Computed values

With r2SCAN meta-GGA, we obtain for ZnCr5S8 (I-4m2) a rms displacement along one axis at 0 K (Zn) of 0.045 Å, a rms displacement along one axis at 0 K (Cr) of 0.043 Å and a rms displacement along one axis at 0 K (S) of 0.048 Å.
With r2SCAN meta-GGA, we obtain for BaMg2Ge2 (I4/mmm, #139) a rms displacement along one axis at 0 K (Ba) of 0.040 Å, a rms displacement along one axis at 0 K (Mg) of 0.059 Å and a rms displacement along one axis at 0 K (Ge) of 0.045 Å.
With r2SCAN+rVV10, we obtain for Cs3Tl2Cl9 (R-3c) a rms displacement along one axis at 0 K (Cs) of 0.052 Å, a rms displacement along one axis at 0 K (Tl) of 0.040 Å and a rms displacement along one axis at 0 K (Cl) of 0.066 Å.
Calculations on Mg2GaSbO6 (R3, #146) with r2SCAN meta-GGA yield a rms displacement along one axis at 0 K (Mg) of 0.048 Å, a rms displacement along one axis at 0 K (Ga) of 0.036 Å, a rms displacement along one axis at 0 K (Sb) of 0.028 Å and a rms displacement along one axis at 0 K (O) of 0.051 Å.
With r2SCAN+U+rVV10, we obtain for Cs3Cr2Br9 (P63/mmc, #194) a rms displacement along one axis at 0 K (Cs) of 0.050 Å, a rms displacement along one axis at 0 K (Cr) of 0.046 Å and a rms displacement along one axis at 0 K (Br) of 0.051 Å.
With r2SCAN+rVV10, we obtain for ordered Sr0.5Ca0.5Te2 (P4/nbm, #125) a rms displacement along one axis at 0 K (Sr) of 0.046 Å, a rms displacement along one axis at 0 K (Ca) of 0.056 Å and a rms displacement along one axis at 0 K (Te) of 0.042 Å.
With r2SCAN meta-GGA, we obtain for ScAg2 (I4/mmm, #139) a rms displacement along one axis at 0 K (Sc) of 0.046 Å and a rms displacement along one axis at 0 K (Ag) of 0.041 Å.
With r2SCAN+U, we obtain for FeZr3F15 (R-3c) a rms displacement along one axis at 0 K (Fe) of 0.038 Å, a rms displacement along one axis at 0 K (Zr) of 0.032 Å and a rms displacement along one axis at 0 K (F) of 0.062 Å.
With r2SCAN meta-GGA, we obtain for Li2SnS3 (C2/c, #15) a rms displacement along one axis at 0 K (Li) of 0.109 Å, a rms displacement along one axis at 0 K (Sn) of 0.037 Å and a rms displacement along one axis at 0 K (S) of 0.053 Å.
With r2SCAN+rVV10, we obtain for AgMg2InSe4 (I-42m, #121) a rms displacement along one axis at 0 K (Ag) of 0.055 Å, a rms displacement along one axis at 0 K (Mg) of 0.062 Å, a rms displacement along one axis at 0 K (In) of 0.043 Å and a rms displacement along one axis at 0 K (Se) of 0.047 Å.
Calculations on LiSr3OsO6 (R-3c, #167) with r2SCAN meta-GGA yield a rms displacement along one axis at 0 K (Li) of 0.102 Å, a rms displacement along one axis at 0 K (Sr) of 0.038 Å, a rms displacement along one axis at 0 K (Os) of 0.026 Å and a rms displacement along one axis at 0 K (O) of 0.059 Å.
Calculations on Ag2CdGeS4 (Pmn21) with r2SCAN meta-GGA yield a rms displacement along one axis at 0 K (Ag) of 0.056 Å, a rms displacement along one axis at 0 K (Cd) of 0.049 Å, a rms displacement along one axis at 0 K (Ge) of 0.042 Å and a rms displacement along one axis at 0 K (S) of 0.055 Å.